Simulation summary

| crystal | space group | theory | bulk modulus [GPa] |
|---|---|---|---|
| CoB | Cmcm | PET-OMat-S (machine-learned potential) | 287 |
| HfZr3Au2 | P4mm | GGA-PBEsol | 135 |
| NbVIr6 | P-6m2 | HSE | 362 |
| YPt2Ni3 | P6/mmm | PET-OMat-S (machine-learned potential) | 158 |
| NbCo6Al5 | Cmmm | GGA-PBEsol | 194 |
| Ca2AgIn | Pmma | GGA-PBEsol | 40 |
| TaV2N3 | R32 | HSE | 371 |
| InPd4BiSb2 | Imm2 | PET-MAD-S 1.6 (machine-learned potential) | 95 |
| NiPtSi2 | Pmn21 | PET-OMat-S (machine-learned potential) | 169 |
| IrAsTe | P21/c | PET-OMAD-S (machine-learned potential) | 134 |
| HfZrAu2 | P4mm | GGA-PBEsol | 151 |
| V4C3Si | P63/mmc | GGA-PBEsol | 257 |